Simulation summary

Crystal & System & Functional & Remark & ¹⁷O a_iso [MHz] & Principal ¹⁷O HFCC (smallest in magnitude) [MHz] & Intermediate-magnitude principal value of the ¹⁷O hyperfine tensor [MHz] & ¹⁷O HFC tensor principal value of greatest magnitude [MHz] \\
\hline
underdense amorphous InGaZnO₄ of density 4.75 g/cm³ & O atom (neighbours Zn at 1.90 Å (which has 4 O), In at 2.08 Å (4 O), In at 2.15 Å (5 O); 3.02 Å from the defect) at an O vacancy (charge +1; the missing O was bonded to 1 In and 2 Zn; nearest metals In at 1.9 Å, Zn at 2.4 Å, Zn at 2.7 Å, Ga at 3.2 Å and Ga at 3.4 Å) & LAK on r2SCAN geometries & not checked against measurements; a learned potential made the glass; this form is never the stable one in HSE06 & -90.0 & -77.0 & -77.0 & -115 \\